Q: What does DFT-PBE give for neutral interstitial F in HfZr$_{3}$O$_{8}$ [I$\bar{4}$2m] (relative to the pure elements, supercell of 24 atoms)?
A: The formation energy is 0.67 eV.

Q: What does DFT-PBE give for a neutral Si vacancy (site 2 of 2) in Ge$_{3}$Si [P3m1] (32-atom supercell, Si-rich conditions) (remark: doubtful: it includes the strain energy of another functional's geometry)?
A: The formation energy is 1.75 eV.

Q: What does DFT-PBEsol give for a neutral native O interstitial in θ-Al$_{2}$O$_{3}$ [C2/m] (30-atom supercell, Al-rich conditions)?
A: The formation energy is 7.21 eV.

Q: What does PET-OMat-S+D3(BJ) (machine-learned potential) give for a neutral N vacancy in CuAu-ordered GaAlN$_{2}$ (relative to the pure elements, supercell of 32 atoms)?
A: The formation energy is 3.72 eV.

Task: estimate the PET-OMat-S (machine-learned potential) result for neutral antisite Ni on the Al sublattice (14-fold site) in Ru$_{2}$CoNiAl$_{4}$ [R$\bar{3}$m] (relative to the pure elements, supercell of 32 atoms).
Answer: formation energy 1.98 eV

Task: estimate the DFT (LDA) result for a neutral Al vacancy (site 2 of 3) in In$_{3}$Al$_{3}$As$_{2}$Sb$_{4}$ [P3m1] (relative to the pure elements, supercell of 48 atoms) (remark: doubtful: it includes the strain energy of another functional's geometry).
Answer: formation energy 2.92 eV

Task: estimate the DFT-PBEsol result for neutral interstitial N in Ta$_{3}$Nb$_{2}$C$_{5}$ [C2/m] (relative to the pure elements, supercell of 30 atoms).
Answer: formation energy 3.69 eV

Q: What does PET-OMat-S (machine-learned potential) give for a neutral S vacancy (site 3 of 4) in TaW$_{3}$S$_{4}$Se$_{4}$ [P3m1] (relative to the pure elements, supercell of 36 atoms) (remark: doubtful: it includes the strain energy of another functional's geometry)?
A: The formation energy is 3.25 eV.

Q: What does DFT-PBE give for neutral antisite P on the Ga sublattice in CuAu-ordered Ga$_{2}$PAs (32-atom supercell at +1% equibiaxial strain parallel to (001), pure elements as reservoirs)?
A: The formation energy is 2.45 eV.

Q: What does DFT (LDA) give for a neutral Sb vacancy (next to 4 Ga) in InGa$_{2}$AsSb$_{2}$ [P3m1] (relative to the pure elements, supercell of 24 atoms) (remark: doubtful: it includes the strain energy of another functional's geometry)?
A: The formation energy is 2.93 eV.

Q: What does PBE+D3(BJ) give for a neutral W vacancy in WTaS$_{3}$Se [P3m1] (relative to the pure elements, supercell of 24 atoms)?
A: The formation energy is 5.26 eV.

Q: What does r²SCAN+D3(BJ) give for a neutral W vacancy (site 1 of 4) in W$_{4}$S$_{5}$Se$_{3}$ [Cm] (relative to the pure elements, supercell of 24 atoms)?
A: The formation energy is 5.61 eV.